First-principles data

adsorbed MoO2Br2 on the Si-terminated tetragonal-phase MoSi2(112) slab with a preadsorbed N(CH3)2 coverage of 4.0 nm⁻², 1.24 nm² cell / r2SCAN+rVV10//rev-vdW-DF2 (remark: the same calculation in rev-vdW-DF2 missed its lab check on clean surfaces; the surface itself rearranges) / chemisorption or physisorption energy (negative if bound): -3.19 eV
Ru(Me-amd)2(CO)2 adsorbed on Ru(0001) precovered with 5.0 O per nm², 1.59 nm² cell, Me-amd: N,N'-dimethylacetamidinate / rev-vdW-DF2 (remark: this method missed its lab check on clean surfaces) / chemisorption or physisorption energy (negative if bound): -3.83 eV / coverage-induced change in adsorption energy from the clean surface (positive if weaker): 0.89 eV
anatase TiO2, Cr atom occupying a Ti lattice site, charge +2, spin 1, about Cs symmetry, nucleus: O with 2 Ti at 1.92 to 1.94 Å and 1 Cr at 2.06 Å, 2.06 Å from the atom with the most spin / r2SCAN on HSE06 geometries (remark: a lower, rearranged state exists; the ground state is unsure) / nuclear quadrupole coupling constant of ¹⁷O: 2.18 MHz / net unpaired spin inside the atomic Voronoi polyhedron: 0.031 electrons
a bilayer of GaSe-type Ga2SSe (Se-Ga-Ga-S from the bottom) on GaSe in AbbA CbbC stacking, sites lettered from the bottom, anions in capitals, strained to a common lattice / optB86b-vdW (remark: not checked against measurements; sensitive to the choice of valence shells) / total energy relative to AbbA BaaB stacking: 0.01 meV per unit cell / vdW gap d_vdW (atomic plane to atomic plane): 3.212 Å
ZrSSe (Se-Zr-S upward) on PtSe2, AbC AcB stacked heterobilayer, sites lettered from the bottom, anions in capitals, strained to a common lattice / HSE06 on r2SCAN+rVV10 geometries (remark: not checked against measurements) / valence band edge Ev at the zone centre relative to the vacuum above the top surface: -5.983 eV / fraction of the VBM state localized on layer 1 from the bottom: 99 % / fraction of the VBM state localized on layer 2 from the bottom: 1 % / E_CBM at M w.r.t. the vacuum above the top surface: -5.005 eV / fraction of the CBM state localized on layer 1 from the bottom: 1 % / fraction of the CBM state localized on layer 2 from the bottom: 99 %
Bi3SbTe6 (space group R-3m, no. 166), K in an interstitial position, an ordered alloy / r2SCAN+rVV10 with HSE06 band edges + a hydrogenic model with r2SCAN's band mass (remark: a lower state may be missing; spin-orbit coupling matters here, and is left out; this method missed its lab check) / trap level Et − Ev (0/+1): 0.70 eV / trap depth Ec − Et (0/+1): 0.00 eV
cubic Y2O3 (space group Ia-3, no. 206), Bi atom occupying an Y lattice site, on the Y site with 6 O neighbours at a mean 2.28 Å, net spin 1 μB at charge -1 and 0 μB at charge -2, in a metastable form at charge -1 / r2SCAN + one-dimensional multiphonon theory with HSE06 coupling (remark: one charge is never the lowest (negative U); other routes probably dominate; such values missed their lab check badly, and real capture can be far faster) / direct multiphonon-emission cross section for conduction-band electron capture at 300 K, q = -1: 5.9e-18 cm²
cubic ZnS (F-43m) doped with Cl on 3.12% of the S sites (8.0×10²⁰ cm⁻³), periodic array of neutral dopants, at the undoped r2SCAN lattice, no spin-orbit coupling / HSE06 on r2SCAN geometries (remark: not checked against measurements) / free electrons per dopant: 1 / calculated band gap Eg of the undoped host: 3.357 eV
amorphous ternary oxide containing indium and zinc in a mole ratio of 1 to 3, Zn atom (bonded to 4 O; 2.46 Å from the defect) at interstitial H (charge +1; as a hydroxyl; nearest metals Zn at 2.3 Å, Zn at 2.5 Å, Zn at 2.5 Å, Zn at 2.5 Å and In at 2.6 Å) / r2SCAN (remark: such values missed their lab check; a learned potential made the glass) / ⁶⁷Zn NQCC (C_Q): 51.3 MHz / electric field gradient asymmetry parameter: 0.17
InGaZnO4 (space group P2/m), Al on Zn's site next to a vacancy of In, with its cations ordered, on the In site with 6 O neighbours at a mean 2.19 Å, net spin 1 μB at charge -1 and 0 μB at charge -2 / HISS (remark: from an extrapolated curve; such barriers missed their lab check, and real ones can be far lower) / ΔEb for hole capture, q = -2 (classical, from potential energy curves along the configuration coordinate): 0.08 eV
diamond-cubic Ge (space group Fd-3m), Bi on Ge's site next to S on Ge's site, at the measured lattice, charge +1, atom: S with 3 Ge at 2.40 Å, part of the defect / r2SCAN ΔSCF (remark: such values missed their lab check, which had only other elements; one k-point can split like atoms by about 0.3 eV) / S 2p binding energy minus that of sulfur substituting for germanium in charge state 0: 0.15 eV / initial-state term of ΔEB(S 2p) (reference: S on the Ge site, defect charge 0): 0.14 eV / final-state contribution to the S 2p core-level shift relative to S on the Ge site in charge state 0: 0.01 eV
zinc-blende GaP, Sc atom occupying a Ga lattice site / DD-RSH-CAM / r_min(Sc–P), charge state q = 0: 2.47 Å / off-center displacement of Sc (charge state 0): 0.12 Å
monoclinic ZrO2 (space group P21/c), La on Zr's site, net spin 2 μB at charge +1 and 1 μB at charge 0 / HSE06 (remark: the same atoms are lower as another defect; such values missed their lab check) / energy of the effective phonon mode at charge +1, 1D configuration coordinate for the +1/0 transition: 35 meV / ΔE_rel at q = 0, initial geometry q = +1: 1.50 eV / Huang–Rhys factor on the q = 0 potential energy surface, starting from the q = +1 structure: 37 / energy of the effective phonon mode at charge 0, 1D configuration coordinate for the +1/0 transition: 37 meV / PL FWHM (0 K, electron capture, initial charge +1): 0.68 eV
4H-SiC, H in an interstitial position adjacent to a Be atom occupying a Si lattice site, 4H polytype, charge -1, on the Si site with 4 C at 1.89 to 1.90 Å, atom: C with 1 Be at 1.79 Å and 3 Si at 1.85 Å, 1.8 Å from the defect / HSE06 ΔSCF on r2SCAN geometries (remark: such values missed their lab check) / C 1s XPS chemical shift vs. the equivalent site in the defect-free crystal: -1.15 eV / C 1s BE shift referenced to the mean over C sites in the pristine host: -1.13 eV
amorphous In2O3, In atom (neighbours O at 2.04, 2.10, 2.10 and 2.32 Å; nearest metal In at 3.16 Å; 1.62 Å from the defect) at an O vacancy with one H 3.3 Å away (charge 0; as H on metal; the missing O was bonded to 3 In; the metals nearest to the vacant site are In at 1.6 Å, In at 2.1 Å, In at 2.4 Å, In at 3.1 Å and In at 3.8 Å) / LAK on r2SCAN geometries (remark: not checked against measurements; a learned potential made the glass; the isotropic part lacks core polarization; this form is never the stable one in HSE06) / ¹¹⁵In Fermi contact hyperfine coupling: 1239 MHz / ¹¹⁵In hyperfine coupling tensor principal component (smallest in magnitude): 1183 MHz / intermediate-magnitude principal value of the ¹¹⁵In hyperfine tensor: 1187 MHz / ¹¹⁵In A-tensor principal value (largest by absolute value): 1345 MHz
CuAu-I Ga0.5Al0.5As, Re atom occupying a Ga lattice site, an ordered alloy / DD-RSH-CAM / r_min(Re–As), charge state q = -1: 2.39 Å / off-center displacement of Re (charge state -1): 0.03 Å
interstitial O near the interface of SiO2 on 4H-SiC(11-20), 0.6 Å into the amorphous SiO2 from interface 1, bonded to 2 Si at charge +2, bonded to 2 Si at charge -2 / TASK (remark: one site in one model; its rebonding leaves an atom further out short of a bond; the defect moves or rebonds away from this site; not converged with the cell's size; its depth differs with its charge; the same calculation in HSE06 missed its lab check) / (0/-2) charge transition level above the VBM of 4H-SiC: 1.91 eV
Hf (space group P63/mmc), interstitial Mn / RPBE on r2SCAN geometries (remark: not checked against measurements) / heat of solution of Mn from bulk manganese: 1.89 eV
hydrogenated amorphous silicon, with 10% H (modelled as H12Si108), one Xe atom, at one cell's bottleneck, in a ring of 11 Si atoms, centred 2.19 Å from the nearest atom of the undisturbed glass, closest contact Xe to Si 2.90 Å / rev-vdW-DF2 on r2SCAN+rVV10 geometries (remark: not checked against measurements; a learned potential made the glass; bonds of the glass change; a lower path may be missing) / percolation barrier for permeation through the glass, measured from the free gas: 5.71 eV / ETS − E_min for diffusion (TS: highest point of the easiest path through the glass, min: lowest-energy site): 5.79 eV
amorphous Ga-Zn oxide (Ga:Zn = 1:5), Ga atom (bonded to 4 O at 1.83 to 1.86 Å) (the higher in coupling of 2 such), defect-free, quenched sample 4 / HSE06 on r2SCAN geometries (remark: such values missed their lab check; a learned potential made the glass) / C_Q (e²qQ/h) of ⁷¹Ga: -14.1 MHz
interstitial hydrogen in amorphous tin zinc oxide (Sn:Zn = 1:2), mean over 5 sites with 1 Sn + 1 Zn around the site / HSE06 (remark: a learned potential made the glass; not checked against measurements; in r2SCAN it would probably ionise first at some sites) / Ea,min of a single metal-to-metal H hop, q = -1: 0.97 eV
Ga at the Σ13 (320) symmetric tilt grain boundary about [001] in fcc Cu, substituting on the most compressed Cu site, one solute atom per 0.69 nm² / r2SCAN (remark: this method missed its lab check) / ΔE_seg (bulk Cu substitutional reference, negative = exothermic segregation): -0.08 eV
interstitial-type O defect near the boundary of non-crystalline La2O3 on non-crystalline SiO2, 5.3 Å into the amorphous La2O3 from interface 1, bonded to 3 La + 1 O at charge +2, bonded to 4 La at charge -2 / TASK (remark: one site in one model; a metastable level in HSE06; includes a wider rearrangement of the stack; the same calculation in HSE06 missed its lab check) / trap energy ET − EV for the 0/-1 transition, with respect to the a-La2O3 valence band: 1.07 eV
Sb_2O≡Ga• centre near the interface of Al2O3 on Ga-terminated GaSb(001), 0.0 Å into the GaSb from interface 1, the upper cation-terminated (001) face of GaSb against Al2O3 / TASK (remark: one site in one model; the same calculation in HSE06 failed its lab check on Si and SiC) / defect effective U parameter centered on charge state 0: 0.02 eV
otherwise H-terminated Si(001)-(2×1) with rebonded SB steps, reaction Br* + H* → HBr(g) (recombinative desorption) at two neighbouring rebonded atoms at a step's foot (Si-Br and Ge-H), 4.73 nm² cell / rev-vdW-DF2//r2SCAN+rVV10 (remark: r2SCAN+rVV10 missed its lab check on barriers; a lower path may exist; no saddle was found) / barrier height: 2.79 eV
bare Ni(111) surface, ordered monolayer of the phosphonic acid C18H39O3P (R-PO(OH)2 → RPO3* + H2, R = octadecyl), 3.21 molecules per nm², 1 per cell / rev-vdW-DF2 (remark: not checked against measurements) / reaction energy per molecule relative to the uncoated surface and gas-phase molecules (negative = favorable): -2.18 eV / ΔE_rxn per unit area (vs uncoated surface + gas, negative if exothermic): -7.0 eV/nm² / bare-substrate work function: 5.38 eV
ceria (CeO2) (space group Fm-3m), Bi on Ce's site / HSE06 (remark: spin-orbit coupling matters here, and is left out; r2SCAN misplaces the host's 4f levels; the host's gap may be too narrow; this method missed its lab check) / trap level Et − Ev (-1/+1): 1.34 eV / trap depth Ec − Et (-1/+1): 2.29 eV
reaction Al(CH3)3* → Al(CH3)2* + CH3* on Al-terminated RuAl(100) precovered with 3.1 (Cp) per nm², 1.61 nm² cell / optB88-vdW//rev-vdW-DF2 (remark: this method puts whole depositions too far uphill; an adsorbed state may be short-lived) / reaction energy at infinite separation of the adsorbed species: 0.18 eV
OH-terminated α-cristobalite SiO2(101) with 4.9 single Si-OH groups per nm², band of the O-H stretch of hydrogen-bonded OH bonded to Hf and Si (one mode per cell) at the reacting site after the step O-HfCl3* + H2O2 → O-HfCl2(OOH)* + HCl (earlier: HfCl4 binds at O-H and loses Cl as HCl), 1.6 nm² cell / PBEsol (remark: not checked against measurements; the product may have lower forms; rough, from few k-points) / IIR per cell (in-plane, x + y): 550 km/mol
La2Hf2O7 in the amorphous state, reaction Hf-O + NH3 → Hf-NH2 + H-O of one molecule with one Hf-O bond, at one 2.02 Å bond picked as typical, with the attacked Hf bonded to 6 O, and the leaving O to 2 Hf and 1 La at angles of 104° and 138° to the bond / r2SCAN on r2SCAN+rVV10 geometries (remark: not checked against measurements; a learned potential made the glass; other bonds change too; the search is unsure in glasses with a metal) / E(pre-reaction complex) − E(empty glass) − E(free molecule): 1.40 eV
clean Nb(110) surface, etch step CH3F(g) → CH3 (on 3 Nb) + F (on 3 Nb) (CH3F breaking its C-F bond), 1.23 nm² cell / rev-vdW-DF2//r2SCAN+rVV10 (remark: not checked against measurements) / intrinsic barrier from the adsorbed state: 0.40 eV / apparent activation barrier relative to the separated reactants: 0.09 eV / energy barrier for the back reaction: 3.43 eV / maximum energy climb along the reaction path, from any state to a later one: 0.40 eV
amorphous In-Ga-Zn-O (In:Ga:Zn = 1:2:1), Ga atom (neighbours O at 1.75, 1.79 and 1.83 Å; nearest metal Zn at 2.59 Å; 2.38 Å from the defect) at an O vacancy (charge +2; the missing O was bonded to 2 In and 1 Ga; nearest metals Ga at 2.4 Å, In at 2.4 Å, In at 2.4 Å, Zn at 3.0 Å and In at 3.6 Å) / LAK on r2SCAN geometries (remark: such values missed their lab check; a learned potential made the glass) / C_Q (e²qQ/h) of ⁷¹Ga: 55.1 MHz / electric field gradient asymmetry parameter: 0.59